Computed values

DFT-LDA predicts that MgZn5O6 (#157) has a cell volume per atom of 11.3 Å3/atom.
DFT-LDA gives Sr2TiSnO6 (#123) a cell volume per atom of 12.4 Å3/atom.
GGA-PBEsol gives NbMnN (#109) (-1% biaxial strain in the (001) plane) a cell volume per atom of 11.3 Å3/atom.
PBE+U predicts that Ir3NiO6 (Cmmm) has a cell volume per atom of 11.5 Å3/atom.
GGA-PBEsol predicts that Fe3PdN (#221) has a cell volume per atom of 10.9 Å3/atom.
DFT-LDA gives InPbS (#166) (at 3 GPa) a cell volume per atom of 25.3 Å3/atom.
GGA-PBEsol predicts that PtNiAl2 (#31) has a cell volume per atom of 13.6 Å3/atom.
GGA-PBEsol predicts that MgZn4CdS6 (#5) has a cell volume per atom of 20.6 Å3/atom.
MACE-MPA-0 (machine-learned potential) predicts that Li7TaO6 (#146) (+1% biaxial strain in the (0001) plane) has a cell volume per atom of 9.7 Å3/atom.
PET-OMat-S (machine-learned potential) gives B2 MnAu (Pm-3m) a cell volume per atom of 16.6 Å3/atom.
MACE-MPA-0 (machine-learned potential) gives Pb2HfTiO6 (P4mm) (+0.8% biaxial strain in the (110) plane) a cell volume per atom of 14.1 Å3/atom.
rev-vdW-DF2 predicts that ScB2N3 (#167) has a cell volume per atom of 10.0 Å3/atom.